Computed values

1. Hf$_{2}$ZnHgO$_{6}$ in R3: PBEsol (remark: doubtful: the cell and its end members may not have kept one structure) energy of mixing from HfZnO3 and HfHgO3 in the R32 structure -8.003 meV/atom